{"formula": "Al4As3P", "sg": "P-43m, no. 215", "xc": "GW (G0W0 from PBE)", "theoretical electronic band gap [eV]": 1.89}
{"formula": "Zr2Se3S", "sg": "P21, no. 4", "xc": "PET-MAD-S 1.6 (machine-learned potential)", "V/N [Å3/atom]": 23.2}